With PET-OMAD-S (machine-learned potential), we obtain for Zn3LiNaTe4 in P-43m (1/1 superlattice) a volume per atom of 28.2 Å³/atom.

Calculations on PbSnSSe in Pm (2/2 superlattice) with LDA yield a volume per atom of 25.1 Å³/atom.

Calculations on ZnBiHf in P4/mmm (1/1 superlattice) with PBEsol yield an electronic DOS in a window of about ±0.4 eV centered on the Fermi energy of 0.605 states/eV per atom.

With PBE+D3(BJ), we obtain for PdPtTe2SeS in Pm (1/1 superlattice) a volume per atom of 20.8 Å³/atom.

With PBEsol, we obtain for ScInGa2O6 in R3 (1 + 1 superlattice) (remark: doubtful) a hole effective mass m_h* harmonically averaged over directions of 1.924 m_0.

With PBE, we obtain for SnMgSe2 in Pm (remark: doubtful: it includes the strain energy of another functional's geometry) a formation energy per atom of -0.72 eV per atom.

Calculations on NaInO in P4/mmm with TPSS yield an electronic DOS in a window of about ±0.4 eV centered on the Fermi energy of 0.231 states/eV per atom.

With PBE, we obtain for CoZrHfP in P-1 (2/2 superlattice) a mean bond length at the Hf site for 7-fold coordination of 2.732 Å.

With PBE, we obtain for VWN2 in Pmma a volume per atom of 9.5 Å³/atom.

Calculations on a 2D form of ZrSeTe with rSCAN yield an electronic DOS in a window of about ±0.2 eV centered on the Fermi energy of 0.192 states/eV per atom.

Calculations on MgGeAsP in I2_12_12_1 (1/1 superlattice) with PBE yield a hole effective mass m_h* harmonically averaged over directions of 0.183 m_0.

With PBE+D3(BJ), we obtain for a sheet of NbSe2 (two layers, turned 180°, Se over a hollow) a cell parameter a of 3.421 Å, a ⟨d_NN⟩ of 2.592 Å, a vertical distance between the top and bottom atoms of 9.501 Å and a vertical separation of the two layer centers of 6.125 Å.